Computed values

At the DFT-PBEsol level, ordered AlTe0.25Se0.25S0.5 in No. 42 shows an a-axis length of 6.032 angstrom, a lattice constant b of 10.76 angstrom, a lattice constant c of 11.14 angstrom, a calculated density of 3.481 g/cm^3 and an avg. NN distance r$_{NN}$ of 2.510 angstrom.